First-principles data

Within GGA-PBE, Co2Zr (Fd-3m, #227) is found to have a N(E) within ~0.4 eV of EF of 1.190 states/eV per atom.

Within GGA-PBEsol, Pt2Mo-type Ni2V is found to have a N(E) within ~0.4 eV of EF of 0.858 states/eV per atom.

Tin replacing silicon (Sn_Si) (10-fold site) in NiCoSi4 (R-3m, #166) (site fraction 1/16) was studied in DFT-LDA, where its N(E) within ~0.4 eV of EF equals 0.234 states/eV per atom.

A neutral platinum-site vacancy (V_Pt) in Al3NiPt (Cm, #8) ((11-20)-oriented, in-plane biaxial strain of -0.5%, supercell size 30 atoms) was studied in r²SCAN+rVV10, where its N(E) within ~0.4 eV of EF equals 0.255 states/eV per atom.

A neutral platinum-site vacancy (V_Pt) in L10-ordered FePt (32-atom simulation cell) was studied in rSCAN (remark: not the ground state), where its N(E) within ~0.4 eV of EF equals 0.676 states/eV per atom, its net μ_spin per cell equals 0.000 Bohr magnetons and its largest single-site spin moment (m_max) equals 3.269 Bohr magnetons.

A neutral tin-site vacancy (V_Sn) in Sn2TiSe6 (R-3, #148) (36-atom simulation cell) was studied in optB88-vdW, where its N(E) within ~0.4 eV of EF equals 0.557 states/eV per atom.

Within DFT-LDA, a neutral silicon-site vacancy (V_Si) (4-fold site) in CaBe2Ge2-type Ir2CeSi2 (30-atom simulation cell) is found to have a N(E) within ~0.4 eV of EF of 1.230 states/eV per atom and a largest single-site spin moment (m_max) of 0.000 Bohr magnetons.

Arsenic replacing silicon (As_Si) (next to 4 Si and 8 Ti) in AlTi4Si3 (I4/mmm, #139) (doped with 8.33% arsenic) was studied in revPBE, where its N(E) within ~0.4 eV of EF equals 0.643 states/eV per atom.